| Compound | Case | Theory | Remark | Activation barrier in the forward direction [eV] |
|---|---|---|---|---|
| near-interface oxygen vacancy in a-SiO2/a-InGaZnO4, structural model 2 | 0.5 Å into the amorphous SiO2 from interface 2, total charge +1, reaction: H in the O vacancy → the vacancy + H on a nearby anion | HSE06 | one path at one site in one model; not checked against measurements | 2.69 |